Simulation summary

cubic NaKO in P-43m was studied in r²SCANh, where its E_form equals -1.2 eV/atom.